Calculated properties

With a mean-field microkinetic model on r2SCAN+rVV10//rev-vdW-DF2 (worse than guessing on published processes), we obtain for Ru thermal ALD on the Ru(101̄5) surface with sequential Ru(chd)(CO)₃, O₃ and H₂ pulses (doses: 10 Pa for 2 s then 100 Pa for 10 s then 100 Pa for 10 s, with 5 s purges, chd: 1,3-cyclohexadiene) (remark: this model missed its lab check; every site acts as a step edge in the model; the precursor already loosens a ligand as it lands; the model has no sink for the precursor's carbon, so any that stays limits growth; saturation is unsure, as dense layers rebuild the surface; unlimited, CVD-like growth from an endless supply of gas, with solid C favoured) a net Ru growth per cycle (300 °C) of 3200 atoms/nm² and a net Ru growth per cycle (400 °C) of 26000 atoms/nm².